First-principles data

Within rev-vdW-DF2, W((CH3)3CN)(N(CH3)2) adsorbed on Si-terminated tetragonal WSi2(112) is found to have a shortest bond from adsorbate W to surface Si of 2.51 Å, a shortest bond from adsorbate W to surface W of 3.31 Å, a shortest bond from adsorbate N to surface Si of 1.85 Å, a C-C bond length within the adsorbate of 1.54 Å, a longest W-N bond length within the adsorbate of 2.27 Å and a longest C-N bond length within the adsorbate of 1.49 Å.